- monoclinic In8AlGaP6Sb4 [C2]: HSE06 energy of mixing from In4AlP3Sb2 and In4GaP3Sb2 in the Imm2 structure 0.241 meV/atom